According to r2SCAN+rVV10, CoRuP (space group P4/nmm, tetragonal) has a net magnetic moment μ of 0.0 μ_B/atom.
According to rev-vdW-DF2, HSi$_{2}$O$_{3}$Br (space group P1, triclinic) has a calculated smallest direct bandgap minus fundamental bandgap of an isolated layer of 0.00 eV, an ionisation energy of a free-standing layer of 7.35 eV, a vacuum potential step across an isolated monolayer of 0.65 eV, a calculated band gap shift of the free-standing single layer relative to the bulk of 0.06 eV and a 2D magnetization M$_{2D}$ of a freestanding layer of 0 μB per nm².